compound & symmetry & case & method & remark & result \\
\hline
cesium sodium thallium fluoride Cs$_{2}$NaTlF$_{6}$ & Fm$\bar{3}$m & silicon at the thallium position (Si$_{Tl}$), 1 in 4 & PBEsol & doubtful: the k-mesh, or the interpolation on it, may be too coarse & total spin moment m$_{s}$ of the cell 0.395 μB; largest local spin magnetic moment μ$_{spin}$ 0.031 μB \\
intermetallic VNiGa & P$\bar{6}$m2 & (11$\bar{2}$0)-oriented surface, 8.1 Å film & HSE06 & - & vacuum work function 4.7 eV \\
lithium copper manganese selenide LiCu$_{3}$MnSe$_{4}$ & P$\bar{4}$3m & bismuth at the manganese position (Bi$_{Mn}$), 1 in 4 & r2SCAN & - & lattice constant a 5.726 Å; mean dopant-site bond length (CN = 4) 2.747 Å; atomic volume change ΔΩ/Ω$_{0}$ 2.735 % \\
Sr6HfO8 & Fm-3m & - & MACE-MPA-0 (machine-learned potential) & - & bulk elastic modulus 82 GPa \\